Task: estimate the DFT-r2SCAN result for monoclinic ordered Sc₀.₅Al₀.₅N (space group C2/m).
Answer: theoretical smallest direct gap 2.897 eV